Calculated properties

formula, space group, system, theory, remark, result
Ag3Te2 (001) surface, "P-421m, no. 113", 10.2 Å thick film, r2SCAN, -, surface energy 0.3 J/m2
SnWO5, "C2, no. 5", "In dopant on a Sn site, site fraction 1/4", optB86b-vdW, doubtful: it includes the strain energy of another functional's geometry, substitution energy 2.3 eV